The band of the bend of OH bonded to three Al (the lower in wavenumber of 2 such; 5 modes per cell) on hydroxylated α-Al2O3(1-102), with 4.1 terminal OH and 4.1 bridging OH per nm² (1.2 nm² cell) was studied in rev-vdW-DF2 (remark: not checked against measurements), where its infrared intensity (per cell, field normal to the surface) equals 46 km/mol.
The band of the rock of CH3 bonded to N (mixed with the rock of CH3 bonded to C; the higher in wavenumber of 2 such; 2 modes per cell) at the reacting site after the step Si-H* + Hf(NEtMe)4 → Si-Hf(NEtMe)3* + HNEtMe on 2×1-reconstructed (100) face of silicon with one hydrogen atom chemisorbed on every dimer atom (A_cell = 1.2 nm²) was studied in r2SCAN+rVV10 (remark: not checked against measurements; this method's intensities are noisy on Si and Ge, and weak ones by twofold or more; the product may have lower forms), where its infrared intensity (per cell, field normal to the surface) equals 9.1 km/mol.
The band of the bend of OH bonded to Si (mixed with the Si-O stretch of OH bonded to Si; motion of the slab's own bonds; one mode per cell) at the reacting site after the step O-H* + Si2Cl6 → O-Si(SiCl3)Cl2* + HCl (SiCl3 = trichlorosilyl) on amorphous SiO₂ slab bearing 4.1 OH per square nanometer of surface (A_cell = 1.5 nm²) was studied in GGA-PBEsol (remark: not checked against measurements; one small patch, and a learned potential made the glass; the product may have lower forms), where its infrared intensity (per cell, field normal to the surface) equals 44 km/mol.
The band of the symmetric As-H stretch of AsH2 bonded to Ge (one mode per cell) at the reacting site after the step AsH3(g) + H* → AsH2* + H2(g) (at a surface Ge atom) on H-covered Ge(111) (1.2 nm² cell) was studied in GGA-PBEsol (remark: not checked against measurements; the product may have lower forms), where its infrared intensity (per cell, field normal to the surface) equals 1.3 km/mol.